Computed values

harmonic transition-state theory on rev-vdW-DF2 run on reaction Ti(N(CH3)2)3(Cp)* → Ti(N(CH3)2)2(Cp)* + N(CH3)2* on Si-terminated C54-TiSi2(111) precovered with 4.4 I per nm², in-plane cell area 1.82 nm² (remark: this method missed its lab check on clean surfaces' barriers; the layer rearranges into a higher form than its reference, and a lower one may exist; may be too fast, as any rise to the separated fragments isn't counted) finished: log10 of the forward rate constant in s⁻¹ at 200 °C = 1.1, log10 of the forward rate constant in s⁻¹ at 300 °C = 2.9, log10 of the forward rate constant in s⁻¹ at 400 °C = 4.2, log10 of the probability of reaction per impinging gas molecule at 300 °C, provided the layer does not block it = -10.6
dielectric-dependent r2SCAN hybrid on r2SCAN geometries run on C in Fd-3m, boron interstitial at the Lomer edge dislocation, Burgers vector 1/2⟨110⟩, line along ⟨110⟩, glide plane (001), core structure: 5/7 ring, one defect per 10.1 Å of line (remark: the same calculation in r2SCAN missed its lab check in Si; the crystal between the cell's cores is strongly sheared) finished: Eb to the dislocation (q = -1, Eb > 0 attractive) = 7.81 eV
r2SCAN+rVV10 run on acetylacetone (enol) adsorbed on α-cristobalite SiO2(101) with 4.9 NH2 per nm², coverage 0.61 per nm², intact (remark: not checked against measurements; the surface is metastable, as it has a lower form) finished: adsorption energy, negative when adsorption is favourable = -0.62 eV
r2SCAN run on 4H-SiC, As_Si–Va_Si pair, lowest-energy configuration for each charge state (remark: the spin is unsure; not checked against measurements) finished: relaxation volume in charge state -1 with the Fermi level at the valence band maximum = 4.9 Å3, relaxation volume at charge -1, Fermi level at the bottom of the conduction band = 4.6 Å3, change in formation energy per unit tensile biaxial strain in the (001) plane for charge state -1 with the Fermi level at the valence band maximum = -80 meV/%, strain sensitivity of the defect formation energy under [100] uniaxial tensile stress, signed minimum over orientations (q = -1, Fermi level at VBM) = -39 meV/%, maximum strain derivative of the defect formation energy over orientations, uniaxial tension along [100], charge state -1, Fermi level at the VBM = -22 meV/%
r2SCAN+rVV10 run on bare Ti(0001) slab, surface Ti atom (bonded to 9 Ti, and to S of the adsorbate; 0.1 Å below the adsorbate-free surface's top heavy atom) beside reacted EtSH (split into C2H5S (on Ti) and H (on Ti)), at a coverage of 0.84/nm² (remark: other products may be lower) finished: shortest Ti–Ti bond length = 2.70 angstrom, Ti-Ti bond length (max) = 3.39 angstrom, d(Ti–S_ads) = 2.37 angstrom
PBEsol ΔSCF on r2SCAN+rVV10 geometries run on hydroxylated monoclinic HfO2 (-111) facet with 2.3 terminal OH and 2.3 μ-OH groups per nm², N atom (in C6H17HfN3; bonded to 2 C and Hf) of the adsorbed product of the step O-Hf(NMe2)3* + O → O-Hf(NMe2)2(NMeCH2)* + OH (earlier: Hf(NMe2)4 binds at O-H and loses NMe2 as HNMe2), at a coverage of 0.76/nm² (remark: not checked against measurements; the product may have lower forms) finished: N 1s binding energy minus that of N bonded to 2 C and one Hf in Hf(NMe2)4 gas = -0.27 eV
PBEsol run on (0001)-oriented α-Al2O3 with a hydroxylated surface (15.3 bridging OH sites/nm²), band of the O-H stretch of hydrogen-bonded OH bonded to two Al (the 2nd highest in wavenumber of 4 such; one mode per cell) at the reacting site after the step O-H* + (O)2HfCl2* → (O)3HfCl* + HCl (earlier: HfCl4 binds at O-H and loses Cl as HCl, then the grafted group loses Cl as HCl to another O-H), in-plane cell area of 1.4 nm² (remark: not checked against measurements; the product may have lower forms) finished: IIR per cell (E ⊥ surface) = 0.2 km/mol
r2SCAN run on K on Ta's site in amorphous Ta40W35Si25, mean over sites (remark: not checked against measurements; a learned potential made the glass; only 2 sites gave a value) finished: substitutional formation energy referenced to bulk K and bulk Ta = 5.94 eV
B2GP-PLYP-D3(BJ)//ωB97X-D3(BJ) run on gas-phase ion-pair formation e⁻ + Te(NMe2)(OH) → Te(OH)⁻ + NMe2⁺ (rearranged) + e⁻ (remark: not checked against measurements) finished: 0 K thermochemical limit for the reaction = 5.99 eV
r2SCAN run on amorphous phase of In-Ga-Zn-O with 3:2:1 cation stoichiometry, O atom (bonded to 1 In and 2 Zn; 2.92 Å from the defect) at an O vacancy holding one H (charge -1; as H on metal; the missing O was bonded to 1 In, 1 Ga and 2 Zn; nearest metals Ga at 1.8 Å, Zn at 1.8 Å, In at 2.4 Å, Zn at 2.4 Å and Ga at 2.6 Å) (remark: such values missed their lab check; a learned potential made the glass; it may ionize in a larger cell; metals trap two of the electrons, and in HSE06 such forms are almost never as stable as charge +1) finished: NQCC C_Q for ¹⁷O = 5.57 MHz, EFG tensor asymmetry = 0.05
r2SCAN run on amorphous ternary oxide containing indium and zinc in a mole ratio of 1 to 1, Zn atom (bonded to 4 O; 3.75 Å from the defect) at interstitial H (charge -1; as H on metal; nearest metals Zn at 1.6 Å, Zn at 1.7 Å, In at 3.3 Å, Zn at 3.5 Å and In at 3.6 Å) (remark: such values missed their lab check; a learned potential made the glass; usually not the lowest form at this charge) finished: ⁶⁷Zn quadrupole coupling constant (C_Q) = 17.5 MHz, EFG tensor asymmetry = 0.58
r2SCAN run on amorphous phase of In-Ga-Zn-O with 1:1:2 cation stoichiometry, Ga atom (bonded to 4 O; 3.04 Å from the defect) at an O vacancy holding one H (charge -1; as H on metal; the missing O was bonded to 1 Ga and 2 Zn; nearest metals Zn at 1.6 Å, Ga at 1.7 Å, Zn at 2.1 Å, Zn at 3.2 Å and Ga at 3.3 Å) (remark: such values missed their lab check; a learned potential made the glass; it may ionize in a larger cell; metals trap two of the electrons, and in HSE06 such forms are almost never as stable as charge +1) finished: ⁷¹Ga quadrupolar coupling constant C_Q = -16.0 MHz, EFG tensor asymmetry = 0.52
harmonic transition-state theory on rev-vdW-DF2 run on *CH3OH → *CH3O + *H on CO*-precovered Mo(110), 12.5 CO* nm⁻², in-plane cell area 1.12 nm² (remark: this method missed its lab check on clean surfaces' barriers; any barrier to entering the layer is left out) finished: log10 of the probability of reaction per impinging gas molecule at 300 °C, provided the layer does not block it = -4.4
r2SCAN+rVV10 run on wurtzite ZnO with Ce on 2.08% of the cation sites and compensating vacancies on 2.08% of the cation sites, stress-free, one quasi-random Zn46CeO48 cell (remark: this method missed its lab check) finished: ε∞,⊥ = 4.44, ε∞ parallel to c = 4.52
HSE06 run on N2 O1 Si2 in Cmc21, C_N–Va_N pair, lowest-energy configuration for each charge state (remark: the supercell may bias an open shell's anisotropy; not checked against measurements) finished: change in formation energy per unit tensile biaxial strain in the (001) plane for charge state -1 with the Fermi level at the valence band maximum = 108 meV/%, linear coefficient of E_f(ε) for uniaxial stress in the [100] direction, ε > 0 in tension, charge state -1, εF at the VBM = -4 meV/%
HSE06 run on O vacancy near the o-HfO2(100)/a-SiO2 interface, d = 5.7 Å from interface 1 into a-SiO2, local coordination 2 × Si (remark: one site in one model; a metastable level; includes a wider rearrangement of the stack; not converged with the cell's size; this method missed its lab check; includes rebonding) finished: vertical -1 → 0 transition level above the valence band maximum of orthorhombic HfO2 = 1.01 eV, lattice relaxation energy following the vertical -1 → 0 transition = 4.58 eV, 1D configuration coordinate offset ΔQ, charge states 0/-1 = 21.2 amu^½ Å
transition-state theory on rev-vdW-DF2//r2SCAN+rVV10 run on otherwise clean Ge(001)-2×1, reaction BCl* → B* + Cl* (decomposition of an adsorbed fragment; the group's Cl moves to a surface Ge atom that is bonded to its site) bridging neighbouring atoms of two dimers in one row (Ge and Ge), 2.56 nm² cell (remark: r2SCAN+rVV10 missed its lab check on barriers; the reference surface relaxed to a lower form; the surface rearranged as it relaxed) finished: log10 of the rate coefficient for crossing the barrier, in s⁻¹, at 300 °C = 0.4, log10 of the rate coefficient for crossing the barrier, in s⁻¹, at 400 °C = 2.2, log10 of the rate coefficient for crossing the barrier, in s⁻¹, at 500 °C = 3.6
HSE06 run on a Si vacancy near the interface of HfO2/SiO2 on Si(110), 2.8 Å into the Si from interface 1, the upper (110) face of Si against SiO2, at a site bonded to 4 Si (remark: one site in one model; one charge is only metastable; includes a wider rearrangement of the stack; not converged with the cell's size; this method missed its lab check) finished: E(+2/0) − EV, with EV of Si = -0.13 eV, (+2/0) charge transition level below the CBM of Si = 1.25 eV, (+2/0) charge transition level above the a-SiO2 VBM = 3.42 eV, thermodynamic transition level (+2/0), energy below the conduction band minimum of amorphous SiO2 = 4.05 eV, (+2/0) charge transition level above the a-HfO2 VBM = 2.73 eV, thermodynamic transition level (+2/0), energy below the conduction band minimum of amorphous HfO2 = 2.82 eV
PBE0-D3(BJ)//ωB97X-D3(BJ) run on the gas-phase dissociative ionization e⁻ + MnCp(CO)(CNMe) → MnCp(CNMe) + CO⁺ + 2 e⁻, CNMe: methyl isocyanide (remark: not checked against measurements; a ground state's spin is unsure) finished: 0 K thermochemical limit for the reaction = 14.87 eV
r2SCAN+rVV10 run on Ru(0001), with a quarter layer of O in hcp hollows (2×2), band of the C-C stretch of CH bonded to two C and Pt (mixed with the bend of CH bonded to two C and Pt; the 2nd highest in wavenumber of 4 such; one mode per cell) at the reacting site after the step Pt(MeCp)Me3 → C9H15Pt* + H* (Pt(MeCp)Me3 dissociates at a C-H bond of the ring's methyl), in-plane cell area of 1.0 nm² (remark: the product may have lower forms) finished: average length of the stretching bonds = 1.422 angstrom, Cartesian force constant of the bonded pair projected onto the bond axis = 28.4 eV/Å², contribution of the assigned motion to the band = 67 %
r2SCAN+rVV10//rev-vdW-DF2 run on CHCN* → CH* + CN* on the Al/Cu-terminated η2-CuAl(001) surface, indexed with b < c < a (remark: not checked against measurements) finished: reaction energy at infinite separation of the adsorbed species = 0.56 eV
DD-PBE0 on r2SCAN geometries run on interstitially incorporated Ir in amorphous MgSiO3, total charge +2, EF halfway between the band edges, sample mean over cells with the metal at each cell's lowest-energy site (remark: not checked against measurements; a learned potential made the glass) finished: solution energy referenced to the isolated Ir atom = -2.30 eV
LAK on r2SCAN geometries run on cubic SrTiO3 (Pm-3m) doped with W on 6.25% of the Ti sites (1.0×10²¹ cm⁻³), without spin-orbit coupling, periodic arrangement of neutral dopant atoms, undoped bulk r2SCAN cell dimensions (remark: not checked against measurements) finished: doped-to-undoped band velocity ratio at the Fermi surface, corrected for supercell band folding = 1.02, Fermi-surface spectral weight of the unfolded band = 75 %, W-projected weight of the band at EF = 8.7 %, contribution of the replaced host atom to the band at the Fermi surface before doping = 6.1 %
r2SCAN run on C1 W1 in P-6m2, Cd diffusion by exchange with a vacancy, substitutional on the C site, paired with V_C (remark: not checked against measurements; the host rearranges differently round the pair and the lone vacancy) finished: solute–vacancy binding energy (positive = attractive) = 0.67 eV
r2SCAN on PBEsol geometries run on Al2 Cu1 in I4/mcm, random distribution of S on the Al sublattice, 11.9 defects per 100 lattice sites, i.e. 18% of the Al sublattice (remark: the lattice partly rebuilt itself on relaxing) finished: DOS at EF = 0.26 states/(eV atom)
PBEsol + non-self-consistent spin-orbit coupling on rescaled r2SCAN geometries run on Al3 Ir1 in P63/mmc, freestanding 1.49 nm thick membrane with (11-20) surface orientation, made, 7-layer slab at 300 K, current in the [0001] direction (remark: not checked against measurements) finished: ballistic conductance divided by width (Gb/W) = 3.83 G₀/nm, area-specific ballistic conductance G_bal/A = 0.199 ×10¹⁵ S/m², specific ballistic conductance (G/A) divided by its bulk value = 0.525, σ/σ_bulk in the constant relaxation time approximation with τ = τ_bulk = 0.440
optB88-vdW//rev-vdW-DF2 run on SiH2I2 on Ni/Si-terminated NiSi(111) with 7.8 preadsorbed Ni atoms/nm², in-plane cell area 1.16 nm² (remark: the same calculation in rev-vdW-DF2 missed its lab check on clean surfaces; the surface itself rearranges; an adsorbate has partly split; an adsorbed state may be short-lived; it may split as it lands) finished: surface binding energy of the adsorbate, Eb (negative if bound) = -3.68 eV
r2SCAN run on amorphous ternary oxide containing indium and zinc in a mole ratio of 1 to 2, O atom (bonded to 1 In and 2 Zn; 3.86 Å from the defect) at interstitial H (charge -1; as a hydroxyl; nearest metals Zn at 2.3 Å, In at 2.4 Å, Zn at 2.5 Å, Zn at 2.6 Å and In at 3.1 Å) (remark: not checked against measurements; a learned potential made the glass; it may ionize in a larger cell; metals trap two of the electrons, and in HSE06 such forms are almost never as stable as charge +1; includes a lasting rearrangement of the glass; without the cell's charged background, about 0.2 eV higher per unit of positive charge; with the core hole its sign may differ) finished: initial-state O 1s core-level shift (CLS) from the mean O binding energy in the defect-free film = -0.61 eV, initial-state contribution to the O 1s binding energy shift, referenced to the same atom with no defect present = -0.09 eV
HSE06 run on single arsenic vacancy near the interface of fully strained In0.5Ga0.5As on (001)-oriented InP, distance into In0.5Ga0.5As from interface 1: 3.7 Å, first coordination shell of 2 Ga and 2 In (remark: one site in one model) finished: net spin polarization N↑ − N↓ in charge state -1 = 0.00 Bohr magnetons, closest Ga···In approach across the vacancy at charge state -1 = 2.84 angstrom
RPBE//rev-vdW-DF2 run on CH2CH2OH on PF3/Rh(111) at a precoverage of 3.0 PF3/nm², in-plane cell area 1.01 nm² (remark: the same calculation in rev-vdW-DF2 missed its lab check on clean surfaces) finished: formation energy taking CH4(g), H2O(g) and H2(g) as reference states = 2.72 eV, change in adsorption energy relative to the clean surface (positive = weaker binding) = 0.09 eV
LAK on r2SCAN geometries run on bulk SnO2 (P42/mnm) in which I substitutes for 2.08 mol% of the O (dopant density 1.1×10²¹ cm⁻³), neutral dopant array, unrelaxed cell (undoped r2SCAN lattice), site symmetry m, SOC off (remark: the same calculation in HSE06 missed its lab check; another form is close in energy, and other methods may prefer it) finished: optical band gap widening of the undoped host with the same number of electrons in the rigid-band model = 1.445 eV, m*e,opt of the undoped host in the RBA at matched carrier density = 0.408 m0, unscreened ħω_p (undoped host, rigid bands, same electron concentration) = 1.97 eV
r2SCAN+rVV10 with HSE06 band edges run on ordered AlSb0.75As0.25 in P-43m, Pt_i, ordered alloy, under the most favorable growth conditions for the defect, Δμ_Pt = -1.91 eV relative to the elemental phase (remark: a lower state may be missing; the defect may not keep this charge in a larger cell; not checked against measurements) finished: ΔEf(q = +2) with the Fermi energy at the VBM = 2.62 eV